Formula  Symmetry  Case  Theory  Order–disorder temperature T_OD from a cluster expansion fitted to ML-potential energies and scaled to DFT [K]  Complete disordering temperature (MLIP-based cluster expansion, scaled to DFT) [K]  Degree of antisite disorder at T = 1000 K from an ML-potential cluster expansion rescaled to DFT [%]  Energy of ordering from an MLFF-trained cluster expansion scaled to density functional theory [meV atom⁻¹]
Ni2Ga2Si  P-3m1, #164  pair: Ga Si  PET-OMATPES scaled to r²SCAN, in a cluster expansion on structures that the potential relaxed and DFT didn't  280  1270  57.9  10